Simulation summary

When Th2Tc2FeCoSi4 in Ibam is calculated with r2SCAN meta-GGA, the bulk modulus B_0 is 144 GPa.
We ran r2SCAN, from the Fermi surface on SrCu2Al2 in I4/mmm and found that its ⟨ω_p⟩ is 5.97 eV.
When Zr3N4 in R3m is calculated with DFT (PBEsol), the net spin moment is 0.00 μB/atom.
When PdHfTi2S6(0001) in P312 is calculated with r2SCAN meta-GGA, the WF is 4.94 eV.
We ran HSE06 hybrid DFT on Y2TeO6 in P212121 and found that its calculated smallest valence-to-conduction band separation at the same k-point is 5.43 eV, its density ρ is 5.64 g cm⁻³ and its decomposition energy ΔE_d (compound minus competing phases) is -126 meV/atom.
When CaNi2O4 in Pbcm is calculated with HSE06 hybrid DFT, the volume per atom is 10.0 Å^3/atom.
When Cd3SnP2Se2 in P-4m2 is calculated with the study of doping limits (r2SCAN, against HSE06's band edges), the n-type doping limit below the conduction band minimum is -0.54 eV.
We ran r2SCAN meta-GGA on ScHf3TiMoN6 in C2 and found that its density ρ is 10.17 g cm⁻³, its decomposition energy ΔE_d (compound minus competing phases) is 56 meV/atom, its cohesive energy of the solid is 6.91 eV per atom and its Fermi-level density of states is 0.19 per eV per atom.